First-principles data

formula; symmetry; case; method; remark; result
amorphous In-Ga-Zn oxide (In:Ga:Zn = 3:2:1); -; "O atom (bonded to 3 In and 1 Ga; 2.60 Å from the defect) at an O vacancy holding one H (charge +1; as H on metal; the missing O was bonded to 1 In, 2 Ga and 1 Zn; nearest metals Ga at 1.8 Å, In at 2.0 Å, Ga at 2.6 Å, Zn at 3.1 Å and Ga at 3.2 Å)"; r²SCAN; "such values missed their lab check; a learned potential made the glass"; "¹⁷O quadrupolar coupling constant C_Q 1.65 MHz; EFG asymmetry parameter η 0.85"
aqueous cleavage of the Si-O bond of Si(C(CH3)3)(CH3)2-OSiH3 (a cluster model of a silylated oxide or low-k film) by acid hydrolysis with H3O⁺; -; 3 extra explicit H2O, [etchant] = 1 M, direct route, no adduct; ωB97M-V/C-PCM//B3LYP-D4; "this method missed its lab check; probably too high, as the hydronium must stay beside the bond"; "ΔG‡ at 25 °C (maximum rise in G from the reactants or any prior minimum) 112.4 kJ/mol; common logarithm of the transition-state theory (TST) rate per bond per second in 1 molar etchant at 25 °C -6.9"
Al₃Sc; Pm3̄m; randomly distributed Cu_Al substitutional defects, c = 12.0/100 per lattice site, or 16% relative to Al sites only; r²SCAN on PBEsol geometries; -; "estimated relative weight of Sc states in the Fermi-level PDOS 63 %; estimated relative weight of Al states in the Fermi-level PDOS 21 %; estimated relative weight of Cu states in the Fermi-level PDOS 16 %"
the aqueous cleavage of the Si-O bond of Si(OH)3-OGe(OH)3 (a cluster model of SiGe's oxide) by HO2⁻ (keeping its O-O bond); -; 3 further explicit waters, etchant at 1 mol/L, associative path; ωB97M-V/SMD//B3LYP-D4; this method missed its lab check; "ΔG‡ at 25 °C (maximum rise in G from the reactants or any prior minimum) 54.8 kJ/mol; common logarithm of the transition-state theory (TST) rate per bond per second in 1 molar etchant at 25 °C 3.2; Eyring log(k_2/M⁻¹ s⁻¹) per bond at 25 °C and infinite dilution 6.4"
α-cristobalite SiO2(101) with 4.9 single silanols per nm²; -; band of the O-H stretch of hydrogen-bonded OH bonded to Si (one mode per cell) at the reacting site after the step O-HfCl2(OH)* + H2O → O-HfCl(OH)2* + HCl (earlier: HfCl4 binds at O-H and loses Cl as HCl, then H2O replaces the grafted group's Cl with OH, releasing HCl), 1.6 nm² cell; rev-vdW-DF2; "such values missed their lab check in r2SCAN+rVV10; the product may have lower forms"; harmonic wavenumber 3234 cm-1
monoclinic HfO2; P21/c; Sc on Hf's site next to Zr on Hf's site, charge -1, atom: Zr with 7 O at 2.02 to 2.28 Å, part of the defect; r²SCAN; -; net Bader charge on Zr in the ground state 2.65 e
In-Zn-O in the amorphous phase (In:Zn at. ratio 1:2); -; "O atom (of a hydroxyl; neighbours Zn at 2.05 Å (which has 4 O), Zn at 2.12 Å (4 O), In at 2.25 Å (6 O); H at 0.971 Å; 0.97 Å from the defect) at interstitial H (charge +1; as a hydroxyl; nearest metals Zn at 2.4 Å, Zn at 2.5 Å, In at 2.7 Å, In at 2.7 Å and Zn at 3.0 Å)"; r²SCAN; "not checked against measurements; a learned potential made the glass; without the cell's charged background, about 0.2 eV higher per unit of positive charge; with the core hole its sign may differ"; "O 1s binding energy shift in the initial-state approximation, relative to the O mean in the pristine film 1.23 eV; O 1s binding energy shift in the initial-state approximation, relative to the same atom without the defect 1.75 eV"
amorphous In-Ga-Zn-O (In:Ga:Zn = 3:1:2); -; "Zn atom (bonded to 5 O; 3.77 Å from the defect) at interstitial H (charge +1; as a hydroxyl; nearest metals Zn at 2.5 Å, In at 2.5 Å, In at 2.8 Å, In at 2.9 Å and Ga at 2.9 Å)"; HSE06 on r²SCAN geometries; "such values missed their lab check; a learned potential made the glass"; nuclear quadrupole coupling constant C_Q of ⁶⁷Zn 27.5 MHz
CH₃OH* → CH₂OH* + H* on Ru(0001) precovered with 1.3 hfac nm⁻²; -; 1.59 nm² cell, hfac: hexafluoroacetylacetonate; harmonic transition-state theory on r²SCAN+rVV10//rev-vdW-DF2; the same calculation in rev-vdW-DF2 missed its lab check on clean surfaces' barriers; "log10 of the forward rate constant in s⁻¹ at 200 °C 5.5; log10 of the forward rate constant in s⁻¹ at 300 °C 6.6; log10 of the forward rate constant in s⁻¹ at 400 °C 7.4; log10 of the reverse rate coefficient in s⁻¹ per surface site at 300 °C, for unit coverages of the reacting species 3.8"
amorphous In-Ga-Zn-O (In:Ga:Zn = 4:1:1); -; Ga atom (bonded to 5 O at 1.84 to 2.03 Å), no defects, quench #6; HSE06 on r²SCAN geometries; "such values missed their lab check; a learned potential made the glass"; ⁷¹Ga quadrupole coupling constant (C_Q) -21.8 MHz
Ga-Zn-O in the amorphous phase (Ga:Zn at. ratio 1:5); -; "Zn atom (neighbours O at 1.75 and 1.76 Å; nearest metal Zn at 2.78 Å; 2.42 Å from the defect) at an O vacancy (charge +2; the missing O was bonded to 4 Zn; nearest metals Zn at 2.3 Å, Zn at 2.4 Å, Zn at 2.6 Å, Zn at 3.3 Å and Zn at 3.4 Å)"; LAK ΔSCF on r²SCAN geometries; "not checked against measurements; a learned potential made the glass; without the cell's charged background, about 0.2 eV higher per unit of positive charge"; Zn 2p binding energy relative to the average for zinc in the defect-free film 1.87 eV
amorphous In-Ga-Zn oxide (In:Ga:Zn = 1:2:1); -; O atom (bonded to 2 Ga and 1 Zn at 1.85 to 1.97 Å), defect-free, quenched sample 6; HSE06 on r²SCAN geometries; "such values missed their lab check; a learned potential made the glass"; ¹⁷O quadrupolar coupling constant C_Q 5.70 MHz
hydroxylated hexagonal La2O3(0001), with 10.0 OH per nm²; -; "N atom (in C4H13N2OZr; bonded to 2 C and Zr; accepting an H bond from O; one of 2 alike) of the adsorbed product of the step O-Zr(NMe2)3* + H2O → O-Zr(NMe2)2(OH)* + HNMe2 (earlier: Zr(NMe2)4 binds at O-H and loses NMe2 as HNMe2), coverage 0.83 per nm²"; r²SCAN on r²SCAN+rVV10 geometries; "one of several forms of this termination; the surface is metastable, as it has a lower form; the product may have lower forms"; "net Bader charge of the nitrogen atom in the ground state -1.30 e; difference between the highest and lowest initial-state N 1s shifts of like atoms 0.14 eV"
β-Si3N4; P63/m; interstitial Ir, charge +2, spin 1/2, about Ci symmetry, nucleus: Si with 4 N at 1.71 to 1.76 Å, 3.51 Å from the atom with the most spin, mean of 2 alike; DD-PBE0 on HSE06 geometries; -; atomic spin population (Voronoi partitioning) 0.003 electrons
monoclinic ZrO2; P21/c; Cl on O's site next to Hf on Zr's site, charge 0, spin 1/2, on the O site with 3 Zr at a mean 2.09 Å, about C1 symmetry, nucleus: Zr with 6 O at 2.10 to 2.27 Å and 1 Cl at 2.44 Å, with the most spin; HSE06; "hardly checked against measurements for such a metal; the orbital term is left out, and may be large; the isotropic part lacks core polarization"; ⁹¹Zr anisotropic hyperfine coupling constant b (A∥ = a + 2b) -10.6 MHz
SiI₂CH₂CHCH₂* dissociation to SiICH₂CHCH₂* + I* on the CoSi₂(110) surface exposing both Co and Si; -; -; harmonic transition-state theory on optB88-vdW//rev-vdW-DF2; the same calculation in rev-vdW-DF2 missed its lab check on barriers; "log10 of the forward rate constant in s⁻¹ at 200 °C 11.9; log10 of the forward rate constant in s⁻¹ at 300 °C 12.0; log10 of the forward rate constant in s⁻¹ at 400 °C 12.1"